First-principles data

Formula	Symmetry	System	Method	Result
CrW(001)	Imma	12.8 Å film	r2SCAN	DOS near E$_{F}$ (about ±0.2 eV) 0.727 states/eV per atom
W$_{2}$Nb$_{2}$S$_{5}$Te$_{3}$	P3m1	-	LDA	DOS near E$_{F}$ (about ±0.4 eV) 0.492 states/eV per atom
Al4CO4	Cmc21	Ge substituting for C, 1 in 6	PET-OMAD-S (machine-learned potential)	energy of substitution 2.41 eV
Al$_{6}$GaNP$_{6}$	Cm	Hg-on-Al substitution (site 2 of 6), 1 in 18	r2SCAN	lattice parameter along the a axis 16.39 angstrom; b lattice parameter 3.729 angstrom; c lattice constant 9.285 angstrom; average distance from the dopant site to its 4 nearest neighbors 2.506 angstrom; volumetric strain based on volume per atom 0.670 %